Computed values

a-In-Ga-O (cation ratio In:Ga = 2:1), In atom (bonded to 6 O at 2.15 to 2.34 Å), quenched, defect-free, sample ID 5 | r2SCAN with semicore states (remark: such values missed their lab check, which had only other elements; a learned potential made the glass; the sign means little, as η is near 1) | quadrupole coupling constant C_Q of ¹¹⁵In 167 MHz